Calculated properties

Within PET-OMat-S (machine-learned potential), HfOS (P213) (-1.5% uniaxial strain along [001]) is found to have an energy relative to the unstrained cell of 1.601 meV/atom and a uniaxial stress, positive in tension of -2.200 GPa.